Simulation summary

## Cl⁻ formation from gaseous SeHCl by electron-induced ion-pair dissociation, leaving SeH⁺
CCSD(T)//ωB97X-D3(BJ) results
remark: not checked against measurements
thermodynamic threshold energy at 0 K: 8.68 eV

## In-Ga-Zn oxide (amorphous, 1:4:1 metal atomic ratio), O atom (bonded to 1 In and 2 Ga; 2.62 Å from the defect) at interstitial H (charge +1; as a hydroxyl; nearest metals Ga at 2.4 Å, Ga at 2.5 Å, Ga at 2.6 Å, Ga at 2.6 Å and In at 2.7 Å)
r2SCAN meta-GGA results
remark: not checked against measurements; a learned potential made the glass; without the cell's charged background, about 0.2 eV higher per unit of positive charge; with the core hole its sign may differ
initial-state O 1s core-level binding energy shift relative to the O average in the defect-free film: -0.64 eV
initial-state O 1s core-level binding energy shift relative to the same atom in the defect-free structure: 0.15 eV

## rutile TiO2 with 1 Sc for Ti and 1 F for O in 16 formula units, lowest arrangement found, stress-free, space group Cm, the ideal rutile cell's axes a ≤ b
PBEsol on r2SCAN+rVV10 geometries results
remark: not checked against measurements
avg. Ti Born effective charge (BEC, aa component): 6.07 e
mean Born charge of titanium in the b direction: 6.07 e
average c-axis Born charge of titanium: 7.44 e
avg. Sc Born effective charge (BEC, aa component): 4.52 e
mean Born charge of scandium in the b direction: 4.52 e
average c-axis Born charge of scandium: 4.97 e

## TiB2 (P6/mmm), Ag_i migration
HSE06 on r2SCAN geometries results
remark: not checked against measurements; a hybrid on so coarse a k-mesh is unreliable in a metal
in-plane migration barrier, (001) plane: 2.11 eV

## gas-phase reaction AlI3 + H2S → AlI2(SH) + HI
transition-state theory on CCSD(T)//PBE0-D3(BJ) results
remark: not checked against measurements; the saddle lies below the separated products; the barrier from the reactants' complex may be much higher
lg(k′/s⁻¹) at 200 °C and 100 Pa coreactant partial pressure, pseudo-first-order: 0.6
lg(k′/s⁻¹) at 300 °C and 100 Pa coreactant partial pressure, pseudo-first-order: 1.0
lg(k′/s⁻¹) at 400 °C and 100 Pa coreactant partial pressure, pseudo-first-order: 1.4

## gas-phase dissociative ionization e⁻ + BMe(OH)2 → BMe(OH)⁺ + OH + 2 e⁻
r2SCAN-D4//ωB97X-D3(BJ) results
remark: not checked against measurements
thermodynamic threshold energy at 0 K: 12.36 eV

## SnTi2C MAX phase (P6_3/mmc)
PBEsol + Boltzmann transport results
remark: the same calculation in r2SCAN missed its lab check
phonon-limited electron mean free path at 295 K along the a axis, calculated as ρλ divided by the phonon-limited resistivity: 10.0 nm
λc at 295 K, electron mean free path from (ρλ)_c/ρph,c: 10.6 nm
current-weighted electron mean free path along the a axis at 295 K: 10.8 nm
electron mean free path along [001], weighted by contribution to the current, at 295 K: 11.2 nm

## clean (100) face of silicon with p(2×2)-ordered buckled dimers, band of the umbrella of CH3 bonded to Si (3 modes per cell) at the reacting site after the step SiMe3(NMe2) → SiMe3* + NMe2*, cell area 1.2 nm²
GGA-PBEsol results
remark: not checked against measurements; the product may have lower forms; rough, from few k-points
infrared band strength per cell, summed over the two in-plane axes: 82 km/mol

## hexagonal MoS2 (2H, P63/mmc) with 12.5% V occupancy of the Mo site (2.3×10²¹ V atoms/cm³), bulk layered compound, periodic impurities in the neutral charge state, lattice vectors from r2SCAN+rVV10 before doping, SOC off
TASK on r2SCAN+rVV10 geometries results
remark: the same calculation in HSE06 missed its lab check; the band edge that is followed isn't the host's outermost in this method
calculated Eg(doped) − Eg(undoped), taken between host-like band edges: -0.172 eV

## gaseous P(tBu), name: (tert-butyl)phosphorus
ωB97M-V without VV10//ωB97X-D3(BJ) results
remark: not checked against measurements
orientationally averaged static electronic polarizability: 11.7 Å3

## diamond (C), Cu_C, total magnetization (μB): 2 for q = -1, 1 for q = -2
DD-r2SCAN results
remark: such values missed their lab check
photoluminescence linewidth at 0 K for recombination of a conduction-band electron with the defect in charge state -1: 0.20 eV
emission FWHM at 0 K for hole capture in charge state -2: 0.20 eV

## gas-phase reaction BCl3(NMe3) → BCl3 + NMe3
PBE0-D3(BJ) results
d(B-N) to the leaving ligand in the reactant: 1.648 Å
overall Wiberg-Mayer bond order between the leaving ligand and the rest of the complex: 0.70
relaxed force constant of the bond that breaks: 185 N/m
Σq_Bader over the atoms of the leaving ligand, reactant state: 0.10 e
electronic dissociation energy to frozen fragments: 279 kJ/mol

## bare Ru(0001), (diisopropylamino)silane adsorbed on a full inhibitor layer of butanethiol (bound by BuSH → C4H9S* + ½ H2; 5.7 per nm²), less one molecule per cell,, 1.57 nm² cell
transition-state theory on rev-vdW-DF2//r2SCAN+rVV10 results
remark: not checked against measurements; with estimated vibrations
log10(k_des/s⁻¹) for molecular desorption at 150 °C: 12.9

## gaseous Zn(SH)⁺, singlet, cation of: (sulfanyl)zinc
ωB97X-D3(BJ) results
internuclear separation R(Zn–S): 2.138 Å

## polar orthorhombic Pca2₁ HfO2 with Y on an Hf site paired with a vacant O site at the 180° domain wall on (010), tetragonal mode unflipped at the wall, zero polar-layer shift, total defect charge +1, sites (0, 0, 0) and (-0.25, -0.25, 0.25) of the nonpolar prototype cell, 3-fold O site, areal pair density 1/(53 Å²)
LDA on r2SCAN+rVV10 geometries results
remark: not checked against measurements; the wall slides freely from some places; uncorrected for its images' field, which can attract the wall
defect–domain-wall binding energy (positive = attractive): 1.329 eV

## amorphous WO3 with 4.1 OH/nm² (model of the native oxide on W), reaction Si(nPr)(OMe)3 → Si(nPr)(OMe)2* + OMe* (Si(nPr)(OMe)3 = trimethoxy(propyl)silane), 1.46 nm² supercell
r2SCAN+rVV10 results
remark: not checked against measurements; one patch of a glass that a learned potential made
reaction energy with the products still adsorbed, referenced to the separated reactants: -1.35 eV

## Ruddlesden-Popper Sr3Ti2O7 with 2 Al for Ti and 1 O vacancy in 2 formula units, lowest arrangement found, stress-free, space group Cmmm
DD-PBE0 on r2SCAN+rVV10 geometries results
remark: not checked against measurements
calculated energy band gap: 4.7 eV

## gas-phase dissociative electron attachment e⁻ + S(OH)(OiPr) → S(OH)⁻ + OiPr
PBE0-D3(BJ)//ωB97X-D3(BJ) results
remark: not checked against measurements
thermodynamic threshold energy at 0 K: 1.22 eV

## reactant complex of the gas-phase reaction HfCpCl3 + Si(O)(OSiH3)2 → Hf(OSiCl(OSiH3)2)CpCl2, singlet; second reactant: a molecular model of a silanone, which is an Si=O; surface modeled: silica
ωB97X-D3(BJ) results
relative entropy at 298 K and 1 bar (vs. separated reactants): -216.6 J/(mol K)
d(Hf–O) of the additional bond between the reactants: 2.19 Å
Mayer bond order of the additional Hf–O bond between the two reactants: 0.42
Hirshfeld group charge Q of the atoms originating from the first reactant: 0.27 e

## monoclinic HfO2 (P21/c), La on Hf's site next to interstitial H, charge -1, spin 1/2, about C1 symmetry, nucleus: Hf with 7 O at 2.07 to 2.27 Å, 3.15 Å from the atom with the most spin
HSE06 hybrid DFT results
remark: hardly checked against measurements for such a metal; this charge is never the stable one; the orbital term is left out, and may be large; the isotropic part lacks core polarization
smallest-magnitude principal value of the ¹⁷⁷Hf hyperfine tensor: -6.67 MHz
¹⁷⁷Hf principal hyperfine coupling constant (middle by magnitude): -24.5 MHz
¹⁷⁷Hf principal hyperfine coupling constant (largest in magnitude): -28.4 MHz

## the gas-phase reaction SnH3(SH) → SnH3 + SH
a collision-limit estimate on ωB97M-V//PBE0-D3(BJ) results
remark: not checked against measurements
log10 k∞ (s⁻¹), upper bound, 200 °C: -16.8
log10 k∞ (s⁻¹), upper bound, 300 °C: -10.9
log10 k∞ (s⁻¹), upper bound, 400 °C: -6.8

## elementary step cyclo[CCHCH(O)CHCHCH]* + O* -> cyclo[CCCH(O)CHCHCH]* + OH* on the Ir(211) surface
optB88-vdW//rev-vdW-DF2 results
remark: not checked against measurements
ΔE of reaction with adsorbates at infinite separation: 0.02 eV

## NiSi2 (Fm-3m), free-standing 4.97 nm thick (111) film, 48 atomic layers, both faces Si-terminated and cut 0.78 Å above the next Ni layer, 300 K, current along [10-1]
r2SCAN meta-GGA results
remark: not checked against measurements
conductance per unit width in the ballistic limit (Fermi energy shifted by -0.2 eV): 27.0 G₀/nm
conductance per unit width in the ballistic limit (Fermi energy shifted by -0.1 eV): 29.4 G₀/nm
conductance per unit width in the ballistic limit (Fermi energy shifted by +0.1 eV): 31.4 G₀/nm
conductance per unit width in the ballistic limit (Fermi energy shifted by +0.2 eV): 34.2 G₀/nm

## gaseous AgCl(PMe3), name: chloro(trimethylphosphine)silver
binary-encounter-Bethe (BEB) theory on Hartree-Fock orbitals with an ωB97M-V threshold results
remark: not checked against measurements; Hartree-Fock's electronic state may differ from DFT's
electron collisional ionisation rate coefficient in a Maxwellian plasma with kT_e = 2 eV: 7.4e-16 m³/s
electron collisional ionisation rate coefficient in a Maxwellian plasma with kT_e = 3 eV: 5.1e-15 m³/s
electron collisional ionisation rate coefficient in a Maxwellian plasma with kT_e = 5 eV: 3e-14 m³/s
electron collisional ionisation rate coefficient in a Maxwellian plasma with kT_e = 10 eV: 1.4e-13 m³/s